Computed values

C3N6Y2 (C2/m) by DFT-r2SCAN => electron band mass 0.80 m₀
BrO4Sc3 (P4/mmm) by DFT-PBEsol => electron band mass 1.01 m₀
AsCa4OSb (I4mm) by r2SCAN+D3(BJ) => electron band mass 0.26 m₀
NaMg2AlS4 (I-42m) by r2SCAN+D3(BJ) => electron band mass 0.29 m₀
Na2LiNb3O6 (Cm) by LMBJ (remark: doubtful) => electron band mass 1.70 m₀
Ba3SSe2 (Immm) by DFT-r2SCAN (remark: doubtful) => electron band mass 0.43 m₀
GaIrSrTi (F-43m) by TM => electron band mass 0.94 m₀
AgCd2GaSe2S2 (Fmm2) by DFT (LDA) => electron band mass 0.07 m₀
Cl5Cs2OSb (I4mm) by DFT-PBEsol => electron band mass 0.66 m₀
InAl4SbP4 (Cm) by DFT-r2SCAN (remark: doubtful) => electron band mass 0.36 m₀
ClFPtTe (P-1) by rev-vdW-DF2 (remark: doubtful) => electron band mass 0.49 m₀
BeHgTe3Zn (Cc) by SCAN+rVV10 => electron band mass 0.10 m₀